{"formula": "BaSr₃Bi₂O", "sg": "Immm, No. 71", "xc": "HSE12+SOC", "remark": "doubtful: the cell and its end members may not have kept one structure", "Ba₄Bi₂O–Sr₄Bi₂O mixing energy (I4/mmm endmembers as reference) [meV atom⁻¹]": 54.05}
{"formula": "Ba₂Sr₂Bi₂O", "sg": "I4/mmm, No. 139", "xc": "r2SCAN+rVV10", "remark": "doubtful: the cell and its end members may not have kept one structure", "Ba₄Bi₂O–Sr₄Bi₂O mixing energy (I4/mmm endmembers as reference) [meV atom⁻¹]": 88.41}